DFT results

We ran CCSD(T)//ωB97X-D3(BJ) on the gas-phase ligand-exchange reaction Al(CH3)2Cl + Si2H6 → AlH(CH3)2 + SiH3SiH2Cl (remark: not checked against measurements) and found that its ΔrH(298 K) is 89.4 kJ mol⁻¹.
We ran harmonic transition-state theory on RPBE//rev-vdW-DF2 on H atom transfer from adsorbed CHOH to the Al-terminated Al3Ta(110) surface, leaving HCO* and found that its log10(kf/s⁻¹) at 200 °C is 6.1, its log10(kf/s⁻¹) at 300 °C is 7.3 and its log10(kf/s⁻¹) at 400 °C is 8.2.
When Al(EtCp)I2 adsorbed on Al/Ir-terminated IrAl(110) is calculated with RPBE//rev-vdW-DF2 (remark: the same calculation in rev-vdW-DF2 missed its lab check), the adsorption energy E_ads (negative = bound) is -1.53 eV and the formation energy ΔEf with respect to solid aluminum and gaseous CH4, HI and H2 is 4.57 eV.
We ran r2SCAN+rVV10 on wurtzite GaN with Sc on 33.3% of the cation sites ((0001) film at +2% biaxial strain, one quasi-random Ga32Sc16N48 cell, single domain) and found that its electronic (clamped-ion) part of the piezoelectric coefficient e33 is -0.75 C/m2, its e33^int is 3.22 C/m2 and its C33 (clamped-ion) is 337 GPa.
When a substrate-free Hf0.5Zr0.5O2 film 8 cation layers thick, cut parallel to the (110) plane of the tetragonal P42/nmc crystal (indexed on a 3.6 × 3.6 × 5.2 Å cell, Hf and Zr in alternate planes, in-plane lattice relaxed, with areas as cut, bare) is calculated with r2SCAN on r2SCAN+rVV10 geometries (remark: not checked against measurements), the E_surf (mean of both faces) is 1.74 J m-2, the total energy relative to the bulk m-phase (P21/c) is 471.0 meV per cation, the bulk energy of the parent phase with respect to monoclinic P21/c bulk is 114.1 meV per cation and the unsigned vacuum potential jump ΔV_vac between opposite faces is 0.01 eV.
When an O atom (bonded to 1 In, 1 Ga and 1 Zn; 3.27 Å from the defect) at an O vacancy (charge 0; the missing O was bonded to 1 In, 1 Ga and 1 Zn; nearest metals Ga at 1.5 Å, Zn at 1.7 Å, In at 2.3 Å, Zn at 3.0 Å and Zn at 3.2 Å) in low-density a-InGaZnO4 (ρ = 5.24 g/cm³) is calculated with HSE06 on r2SCAN geometries (remark: such values missed their lab check; a learned potential made the glass; the structure isn't a minimum in HSE06), the NQCC C_Q for ¹⁷O is 5.21 MHz.
We ran r2SCAN meta-GGA on wurtzite AlN ((0001) film at -2% biaxial strain) (remark: the same calculation in r2SCAN+rVV10 missed its lab check) and found that its in-plane optical dielectric constant (perpendicular to c) is 4.13 and its εzz^∞ (z ∥ c) is 4.37.
We ran rev-vdW-DF2 on the reaction Sc(cyclo[CCHCHCHCH])CpCl* → ScCpCl* + cyclo[CCHCHCHCH]* on Al/Sc-terminated Al3Sc(111) (remark: this method missed its lab check) and found that its activation energy from the adsorbed reactant is 0.66 eV.
We ran r2SCAN+rVV10 on a Ti atom (bonded to 4 F, and to N of the surface) of intact adsorbed TiF4 on NH2- and NH-covered beta-phase Si3N4(0001) (6.0 and 6.0 per nm², respectively) (surface concentration Γ = 0.67 nm⁻²) and found that its distance from Ti to its nearest bonded F neighbour is 1.76 Å, its Ti-F bond length (max) is 1.83 Å, its d(Ti–N_surf) is 2.13 Å and its z − z(top heavy atom of the adsorbate-free surface) is 1.8 Å.
When a Ga atom (bonded to 4 O; 3.51 Å from the defect) at an O vacancy (charge +2; the missing O was bonded to 4 Ga; nearest metals Ga at 1.9 Å, Ga at 2.1 Å, Ga at 2.4 Å, Ga at 2.6 Å and Ga at 3.1 Å) in a-Ga2O3 is calculated with r2SCAN meta-GGA (remark: not checked against measurements; a learned potential made the glass; without the cell's charged background, about 0.2 eV higher per unit of positive charge; with the core hole its sign may differ), the Ga 1s BE shift (initial state only) vs. mean Ga BE of the defect-free film is 0.31 eV and the Ga 1s binding energy shift in the initial-state approximation, relative to the same atom without the defect is 0.39 eV.
When a rhenium-for-gallium substitution (Re(Ga)) in zinc-blende gallium monoarsenide (F-43m) is calculated with DD-RSH-CAM, the Re–As nearest-neighbour bond length for charge +1 is 2.40 Å, the distance of the Re atom from the lattice site, charge +1 is 0.06 Å, the Re–As nearest-neighbour bond length for charge 0 is 2.39 Å, the distance of the Re atom from the lattice site, charge 0 is 0.04 Å, the Re–As nearest-neighbour bond length for charge -1 is 2.37 Å and the distance of the Re atom from the lattice site, charge -1 is 0.10 Å.
We ran rev-vdW-DF2 on an ordered monolayer of the amine C6H7N (R-NH2 → RNH2*, R = phenyl) on unmodified molybdenum (110) (remark: not checked against measurements; a small difference, which magnifies errors) and found that its differential reaction energy per molecule from 3.58 to 4.09 molecules/nm² (negative = favorable) is 1.0 eV and its differential reaction energy per molecule from 4.09 to 4.77 molecules/nm² (negative = favorable) is -0.2 eV.
When C adatom layer on the (211) face of iridium (1.09 nm² surface supercell) is calculated with RPBE//rev-vdW-DF2 (remark: the surface itself rearranges), the mean energy of formation per adsorbate from CH4(g) and H2(g) at 16.4 per nm² is 2.60 eV and the mean energy of formation per adsorbate from CH4(g) and H2(g) at 17.4 per nm² is 2.65 eV.
When single Al atom on freestanding 1H-MoTe2 monolayer with an Te divacancy formed by removing the top and bottom Te atoms of one column (initial adsorption site, periodic layer of 61 atoms per supercell) is calculated with r2SCAN+rVV10, the E_HOMO vs. vacuum level on the side with the atom is -4.89 eV and the lowest unoccupied molecular orbital (LUMO) energy with respect to the vacuum on the atom's side of the sheet is -4.31 eV.
When a boron-for-silicon substitution (B(Si)) in cobalt monosilicide (P213) is calculated with r2SCAN + defect scattering theory (remark: not checked against measurements; only the initial slope, as a whole at.% may add far less; may not be converged with the cell's size), the specific residual resistivity (dilute limit) is 74.7 μΩ cm per at.%.
We ran ωB97X-D3(BJ) on the transition state for the gas-phase protolysis reaction BCl3 + HCOOH → BCl2OCHO + HCl (on the singlet potential energy surface) and found that its length of the breaking B–Cl bond is 2.28 Å, its bond order (Mayer) of the B–Cl bond undergoing cleavage is 0.52, its length of the breaking H–O bond is 1.42 Å, its bond order (Mayer) of the H–O bond undergoing cleavage is 0.23, its r(B–O) for the bond being formed is 1.44 Å and its Mayer bond order (MBO) of the B–O bond being formed is 1.04.
When the reaction SiH2Cl* → SiH2* + Cl* (decomposition of an adsorbed fragment; the group's Cl moves to a surface Si atom that is three or more bonds from its site, and its Si atom bonds to a surface Si atom that is two bonds from its site) at the two atoms of one dimer (Si-SiH2Cl and Si-Cl) on otherwise clean (2×1)-Si(001) with a lone P atom right below the active site (surface cell area 2.36 nm²) is calculated with transition-state theory on r2SCAN+rVV10 (remark: this method missed its lab check on barriers; a state with two lone dangling bonds may have a lower, spin-polarized form), the log10(k/s⁻¹) at 400 °C is 8.7, the log10(k/s⁻¹) at 600 °C is 9.5, the log10(k/s⁻¹) at 800 °C is 10.0 and the log10(k/s⁻¹) at 1000 °C is 10.3.
We ran transition-state theory on ωB97M-V//r2SCAN+rVV10 on the reaction O-H* + Ru(EtCp)2 → O-Ru(EtCp)* + EtCpH (Ru(EtCp)2 = bis(ethylcyclopentadienyl)ruthenium) at a full inhibitor layer of aniline (bound by aniline + OH* → C6H6N* + H2O; 3.9 per nm²), less one molecule per cell, on a-Ta2O5 with a surface OH coverage of 4.7 per nm² (in-plane cell area 1.27 nm², pressure of the gas 10 Pa) (remark: not checked against measurements; crowded by its periodic images; from a constrained structure, not a true saddle; one patch of a glass that a learned potential made; the slab has a lower form; with estimated vibrations) and found that its Arrhenius activation energy Ea with the adsorbed state as initial state, T = 250 °C is 1.24 eV, its log10 k_fwd (k_fwd in s⁻¹, adsorbed reactant) at 250 °C is 0.1 and its log10(forward TOF / s⁻¹) at 250 °C, without the back reaction is -7.0.
When a 6-atom Au cluster on bare Ge(100), with buckled dimers (p(2×2)) (lowest form found, unreacted with the surface) is calculated with r2SCAN+rVV10 (remark: this method missed its lab check; may include a change of the surface itself; rests on an intact structure that is metastable against reacting with the surface), the Eb = [n E_adatom/slab − E_cluster/slab − (n − 1) E_slab]/n is 0.35 eV and the E_(N−1) + E1 − EN (adsorbed clusters and isolated adatom) is 0.73 eV.
We ran optB88-vdW//rev-vdW-DF2 on C2H2* dissociation to CHC* + H* on the (110) face of the γ phase of TiAl, Al-terminated (remark: the same calculation in rev-vdW-DF2 missed its lab check) and found that its activation energy from the adsorbed reactant is 0.54 eV and its transition-state energy referenced to the vapor-phase reactant is -2.06 eV.
When dissociative electron attachment to gas-phase CF2ICF2I yielding CF2I⁻ + CF2I (parent molecule: tetrafluoro-1,2-diiodoethane) is calculated with B2GP-PLYP-D3(BJ)//ωB97X-D3(BJ) (remark: not checked against measurements), the reaction threshold energy from thermochemistry at 0 K is 1.18 eV.
When an O atom (neighbours Ga at 1.80 Å (which has 4 O), Ga at 1.92 Å (5 O), In at 2.11 Å (5 O); 3.92 Å from the defect) at interstitial H (charge -1; as H on metal; nearest metals In at 1.8 Å, Zn at 2.1 Å, In at 2.6 Å, Zn at 2.8 Å and In at 3.0 Å) in amorphous mixed oxide of indium, gallium and zinc in the atomic proportions 4:1:1 is calculated with HSE06 ΔSCF on r2SCAN geometries (remark: not checked against measurements; a learned potential made the glass; usually not the lowest form at this charge; without the cell's charged background, about 0.2 eV higher per unit of positive charge), the O 1s XPS binding energy shift vs. the mean over O atoms in the defect-free film is 0.04 eV.
When a Zn atom (bonded to 5 O at 1.92 to 2.17 Å) in amorphous mixed oxide of indium, gallium and zinc in the atomic proportions 1:4:1 (no defects, quench #2) is calculated with HSE06 on r2SCAN geometries (remark: such values missed their lab check; a learned potential made the glass), the zinc-67 quadrupolar coupling C_Q is 19.0 MHz.
We ran ωB97X-D3(BJ) on the gas-phase reaction HfCl4 + SiH(OSiH3)3 → Hf(Si(OSiH3)3)Cl3 + HCl (second reactant: a molecular model of a hydride; surface modeled: silica) (remark: the new group bends back onto the metal, which a surface may not allow) and found that its d(Hf–Si) of the new bond in the first product is 2.70 Å, its Mayer bond order of the new Hf-Si bond in the first product is 0.92 and its Hirshfeld charge of Hf in the first product is 0.55 e.
When the reaction Nb(SH)3(g) + e⁻ → Nb(SH)2(g) + SH⁻(g) is calculated with r2SCAN-D4//ωB97X-D3(BJ) (remark: not checked against measurements; the neutral has a lower form), the reaction threshold energy from thermochemistry at 0 K is 1.37 eV.
We ran PBEsol on r2SCAN+rVV10 geometries on a freestanding (001)-oriented ZrO2 thin film 6 cation layers thick, cut from the ferroelectric orthorhombic Pca2_1 phase (bulk polarization along c, both surfaces with 1 HF adsorbed apiece per 27 Å² cell, surface polarity assigned as cleaved) (remark: not checked against measurements; the film left that phase as it relaxed, and what it became depends on the search; sensitive to the arrangement of H) and found that its vacuum level difference between the polar faces (positive minus negative) is -0.19 eV.
We ran HSE06 hybrid DFT on Mg on Sn's site in rutile SnO2 (P42/mnm) (in its lowest form at each charge) (remark: the supercell may bias an open shell's anisotropy; not checked against measurements) and found that its min eig(Pij), elastic dipole tensor, q = -1, EF − E_VBM = 0 (positive for expansion) is 0.3 eV, its second-largest principal value of the elastic dipole tensor Pij at q = -1 with the Fermi level at the valence band edge (positive sign for expansion) is 1.2 eV and its largest elastic dipole eigenvalue at charge -1, Fermi energy at the valence-band maximum (positive if the lattice expands) is 5.0 eV.
When gaseous Si(NHtBu)⁻ (triplet, anion of: (tert-butylamido)silicon) is calculated with ωB97X-D3(BJ) (remark: a ground state's spin is unsure; the ion is at best metastable), the charge on the Si atom from Hirshfeld population analysis (HPA) is -0.59 e, the Hirshfeld charge on the tert-butylamido ligand is -0.40 e, the Hirshfeld ρs(Si) is 1.68 and the Hirshfeld spin population on the tert-butylamido ligand is 0.32.
When tetragonal (P4mm) PbTiO3(001) sandwiched between SrO-terminated SrRuO3(001) electrodes under short-circuit conditions (17 cation planes thick, ending in TiO2, cubic perovskite SrRuO3 strained to fit the film, abrupt single-domain model, with Sn in place of all the outermost cations at its top interface, polarized away from the top interface) is calculated with PBEsol on r2SCAN+rVV10 geometries (remark: the same calculation in HSE06 missed its lab check; sensitive to spin; carriers spilled into the film in r2SCAN+rVV10, so barriers and fields reflect a pinned band edge, not the interface), the Φn (P pointing away from the interface) is 0.98 eV, the n-type Schottky barrier with polarisation pointing towards the interface is -0.25 eV, the hole SBH at the interface on the tail side of the polarization vector is 0.63 eV and the hole barrier Φh at the interface with positive bound polarization charge is 1.86 eV.
We ran ωB97X-D3(BJ) on gaseous La(SMe)3⁺ (doublet, cation of: tris(methanethiolato)lanthanum) and found that its minimum La–S distance between central atom and ligand is 2.584 Å, its longest La(center)–S(ligand) distance is 2.736 Å, its smallest S–La–S bond angle is 62 degrees and its largest ∠S–La–S is 109 degrees.
We ran transition-state theory on optB88-vdW//r2SCAN+rVV10 on WCl5 adsorbed on a full inhibitor layer of (dimethylamino)trimethylsilane (bound by SiMe3(NMe2) + H* → SiC3H9* + C2H7N; 2.8 per nm²), less one molecule per cell, on amorphous SiO2 with 4.1 OH per nm² (1.45 nm² cell, gas at 10 Pa) (remark: not checked against measurements; one patch of a glass that a learned potential made; the slab has a lower form; with estimated vibrations) and found that its log₁₀ of the equilibrium fractional surface coverage of the undissociated molecule at 400 °C, reactions excluded is -6.8.
We ran rev-vdW-DF2 on the reaction CH3C(CH2)C(CH3)CH3* → dmbd* + H* on Ru(0001) (dmbd: 2,3-dimethylbutadiene) (remark: not checked against measurements) and found that its reaction energy with each species adsorbed separately is -0.63 eV.